1. bare W(110), reaction MoF6 → MoF5* + F* at a full inhibitor layer of pyridine (bound by pyridine → C5H4N* + ½ H2; 4.7 per nm²), less one molecule per cell,, 1.48 nm² cell, gas at 10 Pa: transition-state theory on rev-vdW-DF2//r²SCAN+rVV10 (remark: not checked against measurements; from a constrained structure, not a true saddle; the inhibitors move aside, over an unknown barrier; the rate leaves out the wait in a deeper state, so may be far too fast; the top may be a constrained point on the way into the layer; with estimated vibrations) log10 of the reverse rate constant in s⁻¹ at 400 °C 3.7, log10 of the probability of reaction per gas-surface collision at 400 °C 0.0
2. amorphous SiO$_2$ surface with an OH density of 4.1 nm⁻², reaction OH* + imidazole → N2C3H3* + H2O, 10 Pa gas pressure, 1.45 nm² cell: transition-state theory on r²SCAN+rVV10 (remark: this method missed its lab check on sticking probabilities; one patch of a glass that a learned potential made; the reference surface relaxed to a lower form; the slab has a lower form) log10 of the reverse rate constant in s⁻¹ at 250 °C 8.1, log10 of the probability of reaction per gas-surface collision at 250 °C -13.1
3. amorphous HfO$_2$ surface with an OH density of 6.7 nm⁻², reaction [C4H9S]* + HfI4 → I* + [C4H9S]HfI3 at a full inhibitor layer of butanethiol (bound by BuSH + OH* → C4H9S* + H2O; 3.3 per nm²), 10 Pa gas pressure, 1.19 nm² cell: transition-state theory on r²SCAN+rVV10 (remark: not checked against measurements; from a constrained structure, not a true saddle; in the adsorbed product the ligand only bridges to the surface; one patch of a glass that a learned potential made; with estimated vibrations) log10 of the reverse rate constant in s⁻¹ at 250 °C 8.8
4. clean TiN (100) facet, reaction [C2H3O2]* + WF6 → F* + [C2H3O2]WF5* at a full inhibitor layer of acetic acid (bound by AcOH → C2H3O2* + ½ H2; 5.6 per nm²), less one molecule per cell,, 10 Pa gas pressure, 1.78 nm² cell: transition-state theory on optB88-vdW//r²SCAN+rVV10 (remark: not checked against measurements; from a constrained structure, not a true saddle; other bonds change too; with estimated vibrations) log10 of the reverse rate constant in s⁻¹ at 400 °C 9.2
5. amorphous Al$_2$O$_3$ surface with an OH density of 7.2 nm⁻², reaction O-H* + HBpin → O-B(pin)* + H2 (HBpin = pinacolborane), 10 Pa gas pressure, 1.11 nm² cell: transition-state theory on r²SCAN+rVV10 (remark: this method missed its lab check on sticking probabilities; a higher saddle may lie on the way; one patch of a glass that a learned potential made; other bonds change too; the slab has a lower form) log10 of the reverse rate constant in s⁻¹ at 250 °C -2.0, log10 of the probability of reaction per gas-surface collision at 250 °C -1.0
6. Mo (110), bare, reaction Ru(C6H6)(chd) → C12H13Ru* + H* (by C-H scission; Ru(C6H6)(chd) = (benzene)(1,3-cyclohexadiene)ruthenium), 10 Pa gas pressure, 1.12 nm² cell: transition-state theory on rev-vdW-DF2//r²SCAN+rVV10 (remark: this method missed its lab check on sticking probabilities) log10 of the reverse rate constant in s⁻¹ at 250 °C -1.3, log10 of the probability of reaction per gas-surface collision at 250 °C 0.0
7. Ru (0001), bare, reaction Hf(MeCp)2Me(OMe) → C14H19HfO* + H* (by C-H scission; Hf(MeCp)2Me(OMe) = methoxo(methyl)bis(methylcyclopentadienyl)hafnium) at a full inhibitor layer of trimethoxy(propyl)silane (bound by Si(nPr)(OMe)3 → SiC6H15O3* + ½ H2; 1.9 per nm²), 10 Pa gas pressure, 1.57 nm² cell: transition-state theory on rev-vdW-DF2//r²SCAN+rVV10 (remark: not checked against measurements; a product has no bond to the surface, and might desorb; with estimated vibrations) log10 of the reverse rate constant in s⁻¹ at 250 °C 4.1
8. amorphous Si$_3$N$_4$ film surface with NH$_2$ and NH site densities of 4.3 and 4.3 nm⁻², respectively, reaction N-H* + TiI4 → N-TiI3* + HI, 10 Pa gas pressure, 1.16 nm² cell: transition-state theory on r²SCAN+rVV10 (remark: this method missed its lab check on sticking probabilities; its edge-sharing tetrahedra may be unusually reactive; one patch of a glass that a learned potential made; other bonds change too; the adsorbed by-product has given its proton to another atom; the slab has a lower form) log10 of the reverse rate constant in s⁻¹ at 250 °C 5.0